Calculated properties

r2SCAN shifted to the HSE06 gap + spin-orbit coupling run on Pb3Se2Cl2 (C2/m) finished: refractive index at 589 nm at 20° to the c axis = 3.09, index of refraction at 589 nm along a principal axis tilted 16° from a = 4.22, n_b(589 nm) = 4.42
r2SCAN shifted to the HSE06 gap run on Ca5NbN5 (Pbcm) finished: n_a(589 nm) = 2.48, n_b(589 nm) = 2.53, refractive index n in the crystallographic c direction at λ = 589 nm = 2.49